{"formula": "trigonal TiMoS₃Te", "sg": "P3m1", "case": "at 4 GPa", "xc": "HSE06+D3(BJ)", "density of states within about 0.2 eV of the Fermi level [states/eV per atom]": 0.221, "spin polarisation near the Fermi level [%]": 46.88, "largest spin moment on one atom [μB]": 0.524}
{"formula": "trigonal Sn₅Si₂C", "sg": "P3m1", "case": "at 8 GPa", "xc": "DFT-r2SCAN", "density of states within about 0.2 eV of the Fermi level [states/eV per atom]": 0.191}
{"formula": "monoclinic CaCo₃ZnAl", "sg": "P2/m", "xc": "r²SCAN+rVV10", "density of states within about 0.2 eV of the Fermi level [states/eV per atom]": 0.652, "spin polarisation near the Fermi level [%]": -28.09, "largest spin moment on one atom [μB]": 1.704}
{"formula": "rhombohedral LaYSeP", "sg": "R3m", "xc": "DFT-r2SCAN", "density of states within about 0.2 eV of the Fermi level [states/eV per atom]": 0.359, "mean Fermi velocity [10⁵ m/s]": 6.412, "Drude plasma energy (mean over directions) [eV]": 4.233, "Drude plasma energy (in the basal plane) [eV]": 4.433, "Drude plasma energy (along c) [eV]": 3.802, "resistivity times mean free path, ρλ (mean over directions) [10⁻¹⁶ Ω m²]": 19.34}